Simulation summary

Within a learned potential, ZrAl3-type InPd₃ [I4/mmm] (pair: In Pd) is found to have a cost of the cheapest exchange of two atoms by a learned potential of 0.95 eV and a height of the lowest other order in a small cell by a learned potential of 5 meV per atom.

AlBeRe₃Si₄ [Imm2] (pair: Be Si) was studied in a learned potential, where its cost of the cheapest exchange of two atoms by a learned potential equals -0.01 eV and its height of the lowest other order in a small cell by a learned potential equals -19 meV per atom.

Within a learned potential, SnIr₃Sc₃P₂ [P6̄2m] (pair: P Sn) is found to have a cost of the cheapest exchange of two atoms by a learned potential of 0.88 eV and a height of the lowest other order in a small cell by a learned potential of 81 meV per atom.